Crystal, System, Theory, Remark, Result
an O vacancy holding two H in amorphous In-Zn oxide (In:Zn = 1:1), -, DD-PBE0, a learned potential made the glass; not checked against measurements, "σ[ε(+2/0)], site-to-site 0.26 eV; site-to-site variation (standard deviation) of the +2/0 level, after any energetically favorable hop at each charge 0.34 eV"
single gas-phase pair of neutral B and Ar atoms, "lowest electronic state found, relative to the separated-atom limit", scalar-relativistic MP2, not checked against measurements, V(r = 2.2 Å) 0.577 eV; V(r = 2.4 Å) 0.311 eV; V(r = 2.6 Å) 0.152 eV; V(r = 2.8 Å) 0.063 eV; V(r = 3 Å) 0.017 eV
gas-phase reaction SnH3F → SnH2 + HF, -, PBE0-D3(BJ), not checked against measurements, enthalpy of activation at 298 K (one step) 202.1 kJ mol⁻¹; one-step entropy change on activation at 298 K and 1 bar 12 J/(mol K)
"wurtzite-structure AlN alloyed with Sc at 41.7% cation-site occupancy, Sc atoms filling entire columns along c", "Al28Sc20N48 supercell, zero stress", LDA, -, "basal-plane static dielectric constant at fixed strain 10.29; static dielectric constant parallel to c at constant strain, ε_∥^S 15.66"
alpha-quartz GeO2, W interstitial defect (W_i), r2SCAN with HSE06 band edges, a lower state may be missing; an unsure finite-size correction, zero-phonon line for electron capture in charge state +4 3.31 eV; Franck–Condon shift for electron capture at charge +4 1.07 eV; free-to-bound emission linewidth at 300 K (electron capture in charge state +4) 0.63 eV
(0001)-oriented α-Al2O3 with a hydroxylated surface (15.3 bridging OH sites/nm²), "ordered monolayer of the silanetriol C12H28O3Si (O-H* + R-Si(OH)3 → O-Si(OH)2R* + H2O, R = dodecyl), coverage 3.41 molecules nm⁻², 2 per surface cell", BEEF-vdW on rev-vdW-DF2 geometries, not checked against measurements; the silanes aren't cross-linked, reaction energy per molecule relative to the uncoated surface and gas-phase molecules (negative = favorable) -0.68 eV
baddeleyite-type HfO2, "Mn at the Hf position (Mn_Hf), charge +1, spin 2, about C1 symmetry, nucleus: Mn with 6 O at 1.84 to 2.07 Å, part of the defect and with the most spin", PBEsol on HSE06 geometries, not checked against measurements; the ground state is unsure, nuclear quadrupole coupling constant of ⁵⁵Mn 9.66 MHz
gaseous RuI2(CO)4, name: tetracarbonyldiiodoruthenium, ωB97M-V//ωB97X-D3(BJ), -, RMS orbital radius r_rms of the additional electron in the fragmented negative ion 2.0 Å
AlCl3 adsorbed on amorphous SiO2 with 2.1 OSiMe3 and 2.1 OH per nm², "coverage 0.69 × 10¹⁴ cm⁻², molecular state", HSE06-D3//r2SCAN+rVV10, "not checked against measurements; distant slab atoms move, so it may depend on the cell's size; one small patch, and a learned potential made the glass; the surface is metastable, as it has a lower form", E(adsorbate/surface) − E(surface) − ½E(Al2Cl6) -1.06 eV
CHCH2CHC* dissociation to CCH2CHC* + H* at the (211) surface of rhodium, -, rev-vdW-DF2, -, "d(C–H) at the transition state for the bond being cleaved 1.56 Å; rigid-slab imaginary frequency at the first-order saddle point, given as a positive number 735 cm^-1; net atomic Bader charges summed over the adsorbate in the transition state -0.53 e; zero-point energy correction to the forward activation energy -0.13 eV"
perovskite BaTiO3, "(110) film clamped to the lattice of SrRuO3, space group Amm2, pseudocubic axes a ≤ b, single domain at 0 K and fixed strain", r2SCAN+rVV10 with PBEsol's Born charges and ε∞, "this method missed its lab check; the cell is polar, so this may be a frozen ferroelectric's response", mean static dielectric constant ε_0 80.3; through-thickness static relative permittivity 35.7; static relative permittivity along the a axis 41.2; b-axis static k value 41.3; static ε_r along c 158
Si, "complex of a substitutional As atom and a Si interstitial (As_Si–Si_i), most stable geometry for each charge state", HSE, -, "hydrostatic strain-induced shift in formation energy for charge state q = +1 at ΔV/V = -1.5%, with E_F at the valence band maximum 158 meV; hydrostatic strain-induced shift in formation energy for charge state q = +1 at ΔV/V = +1.5%, with E_F at the valence band maximum -155 meV; formation energy relative to the unstrained crystal at -2% biaxial strain in the (001) plane, most stable orientation, defect charge +1, Fermi energy at the valence band edge 304 meV; formation energy relative to the unstrained crystal at +2% biaxial strain in the (001) plane, most stable orientation, defect charge +1, Fermi energy at the valence band edge -175 meV; formation energy at -1% strain under [110] uniaxial stress relative to the unstrained crystal, charge state +1, energetically most favourable orientation, Fermi level at the valence band maximum 87 meV; formation energy at +1% strain under [110] uniaxial stress relative to the unstrained crystal, charge state +1, energetically most favourable orientation, Fermi level at the valence band maximum -100 meV"